First-principles data

crystal	space group	system	theory	remark	result
hexalithium uranate (Li6UO6)	R-3m, no. 166	+3% uniaxial strain along [1-100], other dimensions held	HSE06+BSE	doubtful	binding energy of the lowest direct exciton 2.257 eV; energy of the lowest bright exciton 3.269 eV
FeLa2Ba	R-3m, no. 166	-	PET-OMat-S (machine-learned potential)	-	energy of formation 0.17 eV per atom